DFT results

crystal  symmetry  functional  result
monoclinic C8H12MnN10O2  #9  r²SCAN+rVV10  rigidity modulus 8.4 GPa; elastic modulus 22.0 GPa; Poisson ratio 0.31; density 1.74 g/cc; inverse volume compressibility 13.6 GPa; A^U 3.5
orthorhombic BaPt5Ga3  #63  r2SCAN meta-GGA  number of 5p electrons per barium atom in filled states 5.9; barium 5p band centre (filled states only, Fermi level at zero) -13.39 eV; number of 5d electrons per platinum atom in filled states 9.0; platinum 5d band centre (filled states only, Fermi level at zero) -3.25 eV; number of 4s electrons per gallium atom in filled states 1.3; gallium 4s band centre (filled states only, Fermi level at zero) -7.00 eV